Calculated properties

We ran r2SCAN+rVV10 on Pb2Bi2O4Te (I4/mmm) (orbitals: Bi O Pb Te) and found that its monolayer VBM Pb(p) fraction is 0.00 %, its Te s-orbital character of the VBM in the freestanding monolayer is 0.00 %, its monolayer VBM Te(p) fraction is 98 %, its Bi s contribution to the monolayer conduction band minimum is 1 %, its Bi p-projected share of the lowest unoccupied states of the isolated monolayer is 65 % and its O s contribution to the monolayer conduction band minimum is 10 %.